First-principles data

With DFT-PBEsol, we obtain for TaNbZn6 (Pmm2) a volume of 15 Å³/atom.

With BLYP, we obtain for the (110) surface of SrY3In2 (Pmc21) (14.0 Å film) a density of states within about 0.2 eV of the Fermi level of 0.986 states/eV per atom.

Calculations on Ta substituting for U in Cs2UBr6 (Fm-3m) (1 in 4) with DFT-PBEsol (remark: doubtful) yield a substitution energy of 1.8 eV.

Calculations on a (101) film of Ti5Sb3 (about 7 Å thick, with Nb for the outermost Ti) with DFT (LDA) yield a work function of 4.0 eV.

Calculations on RuRh4Pt7 (P-3m1) with DFT-PBEsol yield a density of states within about 0.4 eV of the Fermi level of 1.491 states/eV per atom.

With DFT (LDA), we obtain for Sc4AsS2 (P2_1/m) a density of states within about 0.4 eV of the Fermi level of 0.621 states/eV per atom.

Calculations on a (10-10) film of Li3YAs2 (about 11 Å thick (on the ordered crystal's own axes)) with HSEsol yield an ionization energy of 4.2 eV.

Calculations on Ta4VMo (P4/mmm) with PET-MAD-S 1.6 (machine-learned potential) yield an energy of formation of -0.1 eV/atom.

Calculations on AgBi2O3F (P2_1/m) with DFT (r2SCAN) yield a lattice constant a of 7.695 Å, a lattice constant b of 3.553 Å and a lattice constant c of 8.590 Å.

Calculations on Ag substituting for Cd (site 3 of 4) in Cd4Zn4Se7Te (P3m1) (1 in 12) with DFT (r2SCAN) yield a substitution energy of 1.0 eV.

Calculations on a (001)-oriented surface of Ca3InGa (Cmcm) (5.3 Å film) with HSEsol yield a calculated band gap of 0.0 eV.

With hybrid DFT (HSE06), we obtain for a sheet of Pt3NiO8 (R-3m) (2 layers) an electron affinity of 6.4 eV.

With DFT (r2SCAN), we obtain for α-Fe2O3 (R-3c) an energy of formation of -1.5 eV/atom. As measured, it has a formation enthalpy of -824.2 kJ/mol (α, 298 K).

With HSE06+D3, we obtain for ZrSnS2Se2 (C2/m) a calculated band gap of 0.6 eV.

Calculations on substitutional Sn on the Bi site (12-fold site) in Ba5Bi2O2 (P4/mmm) (1 in 8) with r2SCAN+D3(BJ) (remark: doubtful) yield a net spin moment of the cell of 0.500 μB and a largest spin moment on one atom of 0.248 μB.

Calculations on HfTiSiGe (P2_1/m) with DFT-PBEsol (remark: without LO-TO splitting) yield a top optical phonon of 437 cm-1.

With hybrid DFT (HSE06), we obtain for MgSnGeO3 (Cm) a median energy of the optical transitions of 6.186 eV.

With r2SCAN+rVV10, we obtain for substitutional Ni on the S site in hexagonal GaS (1 in 16) a substitution energy of 3.3 eV.

Calculations on a neutral Ag-on-Pd antisite defect (site 4 of 4) in PtPd9Ag2 (P4/mmm) (24-atom cell, from the pure elements) with PET-OMat-S (machine-learned potential) yield a defect formation energy of 0.0 eV.

Calculations on substitutional Co on the Rh site (4-fold site) in Yb4Rh7Ge6 (Im-3m) (1 in 14) with DFT-PBEsol yield a density of states within about 0.4 eV of the Fermi level of 3.196 states/eV per atom, a spin polarisation near the Fermi level of -22.84 %, a net spin moment of the cell of 1.979 μB and a largest spin moment on one atom of 0.227 μB.

With DFT-PBEsol, we obtain for La2CoGe2 (C2/m) a density of states within about 0.4 eV of the Fermi level of 0.832 states/eV per atom.

Calculations on the neutral In vacancy (next to 4 P) in In3Al2NP4 (Cm) (30-atom cell, from the pure elements) with hybrid DFT (HSE06) (remark: doubtful: it includes the strain energy of another functional's geometry) yield a defect formation energy of 4.4 eV.

Calculations on HfMo2Ti2S5Se5 (Cm) with rVV10 yield an energy of formation of -1.0 eV/atom.

Calculations on a (010)-oriented surface of FrAsH (C2/m) (8.6 Å film) with HSEsol yield a calculated band gap of 0.2 eV.